First-principles data

When a surface Ru atom (bonded to H and 9 Ru, and to C of the adsorbate; 0.1 Å above the adsorbate-free surface's top heavy atom; one of 3 alike) beside reacted Mo(C6H6)2 (split into C12H10Mo (on Ru) and 2 × H (on Ru)) on clean Ru(0001) (surface coverage 0.99 nm⁻²) is calculated with PBEsol ΔSCF on r2SCAN+rVV10 geometries (remark: its lab check passed, but had no case like this; other products may be lower), the Ru 3d5/2 binding energy (referenced to the Fermi level, calibrated to one measured line) is 279.82 eV and the E$_B$(Ru 3d5/2) − E$_B$(substrate Ru 3d5/2) is -0.17 eV.
We ran PBEsol ΔSCF on r2SCAN+rVV10 geometries on a surface Ru atom (bonded to 6 Al and 4 Ru, and to N of the adsorbate; 0.2 Å above the adsorbate-free surface's top heavy atom) beside reacted Co(CO)3(NO) (split into C2CoNO3 (on Al and Ru) and CO (on Ru)) on bare RuAl(110) (coverage 1.00 per nm²) (remark: its lab check passed, but had no case like this; its calibration, in a metal, may not carry over; other products may be lower) and found that its Ru 3d5/2 binding energy (referenced to the Fermi level, calibrated to one measured line) is 279.30 eV.